DFT results

Crystal	Space group	System	Theory	Remark	Static dielectric constant κ
Rb2AgAlCl6	Fm-3m	-	PBEsol	-	10.2
HfCu₂BaS₄	I222, orthorhombic	-1.2% uniaxial strain along [100]	r2SCAN	-	12.8
AlCa₂AsO₆	Fm3̄m, cubic	-	r2SCAN	-	25.5
Mg₂NaRbP₂	P4mm, tetragonal	-	r²SCAN+D4	-	12.3
ordered Mg₀.₈Zn₀.₂Te	R3m, rhombohedral	-	r2SCAN	-	8.0
HfSrF₆	R3̄m, rhombohedral	-	r²SCAN+D3(BJ)-ATM	-	22.3
NbTaSn₂O₇	Cm, monoclinic	+3% uniaxial strain along [001], other dimensions held	PBEsol	-	32.2
AlAcLi₂Se₃S	Cm, monoclinic	-	PBEsol	-	13.3
VKOBr₃Cl	P1, triclinic	+1.5% biaxial strain in the (001) plane	PBEsol	doubtful	8.6
Li3Cl2At	Imm2	-	PBEsol	-	5.7
Ba4H4ICl3	I4mm	-	r2SCAN	-	10.2
NaScAg2Cl6	R3	+1.5% biaxial strain in the (0001) plane	r2SCAN	-	9.8